DFT results

orthorhombic AgAlS2 (space group No. 33), (100) surface, 16.4 Å thin film by optB88-vdW -> electron affinity 4.25 eV
tetragonal CoPtCuAl5 (space group No. 99), (110) surface, 8.0 Å thin film by HSE06 hybrid DFT -> density of states within about 0.2 eV of the Fermi level 0.280 states/eV per atom, spin polarisation near the Fermi level -5.27 %, largest spin moment on one atom 1.602 μB
monoclinic BaRuCoO5 (space group No. 15), (110) surface, 10.4 Å thin film by HSE06 hybrid DFT (remark: doubtful) -> largest spin moment on one atom 2.956 μB
MgCd2S3 (space group Cmc21), (100) surface, 18.4 Å film by DFT (PBEsol) -> ionization energy 6.36 eV
Hf5IrGa2 (space group Fmmm) by DFT (PBEsol) -> density of states within about 0.4 eV of the Fermi level 1.004 states/eV per atom
CsRbTeSe (space group P3m1), Sb substituting for Te, 1 in 9 by DFT (PBEsol) -> substitution energy 1.46 eV
YPtZnAl2 (space group I4mm), neutral Y vacancy, 25-atom cell, from the pure elements by r2SCAN meta-GGA -> defect formation energy 4.11 eV
monoclinic La4Pd3PtSi4 (space group No. 5) by BEEF-vdW -> density of states within about 0.4 eV of the Fermi level 0.662 states/eV per atom
cubic Sr2MoAlO6 (space group No. 225) by mBEEF -> density of states within about 0.4 eV of the Fermi level 0.282 states/eV per atom, spin polarisation near the Fermi level 97.80 %, largest spin moment on one atom 0.908 μB
Sc2Te3 (space group R-3) by r2SCAN meta-GGA -> mean electron mass 0.94 m_e
chalcopyrite AgInSe2, Co replacing In, 1 of 8 replaced by r2SCAN meta-GGA -> net spin moment of the cell 2 μB, largest spin moment on one atom 2.236 μB
InGa3P2Sb2 (space group P-4m2), neutral P-on-In antisite, 32-atom cell, from the pure elements by DFT-LDA (remark: doubtful: it includes the strain energy of another functional's geometry) -> defect formation energy 2.28 eV